Simulation summary

formula  symmetry  functional  result
Mg2Te3O8  C2/c  r²SCAN  distance between the nearest tellurium and oxygen atoms 1.87 Å; distance between the nearest magnesium and oxygen atoms 2.03 Å
Ge3Te2Se  P3m1  r²SCAN+rVV10  distance between the nearest germanium and selenium atoms 2.67 Å; distance between the nearest germanium and tellurium atoms 2.80 Å
CoCrTe4  P2/m  r²SCAN+rVV10  distance between the nearest cobalt and tellurium atoms 2.55 Å; distance between the nearest chromium and tellurium atoms 2.68 Å
PaICl  C2/m  r²SCAN+rVV10  distance between the nearest protactinium and chlorine atoms 2.80 Å; distance between the nearest protactinium and iodine atoms 3.14 Å
Zr3Ta2C5  R-3m  r²SCAN  distance between the nearest tantalum and carbon atoms 2.25 Å; distance between the nearest zirconium and carbon atoms 2.32 Å
rhodonite (manganese metasilicate)  -  r²SCAN+U  distance between the nearest silicon and oxygen atoms 1.60 Å; distance between the nearest manganese and oxygen atoms 2.01 Å
Nb3MoO8  Cm  r²SCAN  distance between the nearest niobium and oxygen atoms 1.83 Å; distance between the nearest molybdenum and oxygen atoms 1.96 Å
GaAl3O6  R-3  r²SCAN  distance between the nearest aluminum and oxygen atoms 1.86 Å; distance between the nearest gallium and oxygen atoms 1.91 Å
wurtzite ZnSe  P63mc  r²SCAN  distance between the nearest zinc and selenium atoms 2.45 Å
ZrSiTe  P4/nmm  r²SCAN+rVV10  Si–Si nearest-neighbor distance 2.60 Å; distance between the nearest zirconium and silicon atoms 2.82 Å; distance between the nearest zirconium and tellurium atoms 2.93 Å
Sc2SbS  Pnma  r²SCAN  distance between the nearest scandium and sulfur atoms 2.53 Å; distance between the nearest scandium and antimony atoms 2.95 Å
Rb2CaMgBr6  Fm-3m  r²SCAN+rVV10  distance between the nearest magnesium and bromine atoms 2.64 Å; distance between the nearest calcium and bromine atoms 2.82 Å; distance between the nearest rubidium and bromine atoms 3.86 Å
V3Mo3Sb2  R32  r²SCAN  distance between the nearest vanadium and molybdenum atoms 2.50 Å; distance between the nearest vanadium and antimony atoms 2.75 Å
C18H6F6N2O4  P21/c  r²SCAN+rVV10  distance between the nearest carbon and hydrogen atoms 1.08 Å; distance between the nearest carbon and oxygen atoms 1.20 Å; distance between the nearest carbon and nitrogen atoms 1.27 Å; distance between the nearest carbon and fluorine atoms 1.33 Å; C–C nearest-neighbor distance 1.38 Å
niobium tin carbide MAX phase  -  r²SCAN  distance between the nearest niobium and carbon atoms 2.20 Å; distance between the nearest niobium and tin atoms 2.98 Å
Ti5NbO12  C2/m  r²SCAN  distance between the nearest titanium and oxygen atoms 1.92 Å; distance between the nearest niobium and oxygen atoms 1.98 Å
ThS2Cl2  C2/m  r²SCAN+rVV10  S–S nearest-neighbor distance 2.09 Å; distance between the nearest thorium and chlorine atoms 2.78 Å
Ta3GaC2  P63/mmc  r²SCAN  distance between the nearest tantalum and carbon atoms 2.19 Å; distance between the nearest tantalum and gallium atoms 2.81 Å
MgCdTe2  R3m  r²SCAN+rVV10  distance between the nearest magnesium and tellurium atoms 2.79 Å; distance between the nearest cadmium and tellurium atoms 2.82 Å
Ag2CuPS4  I-4  r²SCAN  distance between the nearest phosphorus and sulfur atoms 2.07 Å; distance between the nearest copper and sulfur atoms 2.28 Å; distance between the nearest silver and sulfur atoms 2.53 Å
Pd2AuF6  C2/m  r²SCAN+rVV10  distance between the nearest palladium and fluorine atoms 1.97 Å; distance between the nearest gold and fluorine atoms 2.11 Å
Bi2OS2  P4/nmm  r²SCAN+rVV10  distance between the nearest bismuth and oxygen atoms 2.34 Å; distance between the nearest bismuth and sulfur atoms 2.50 Å
La3AlO6  Cmc21  r²SCAN  distance between the nearest aluminum and oxygen atoms 1.77 Å; distance between the nearest lanthanum and oxygen atoms 2.33 Å
TaNbC  P3m1  r²SCAN  distance between the nearest tantalum and carbon atoms 2.18 Å; distance between the nearest niobium and carbon atoms 2.20 Å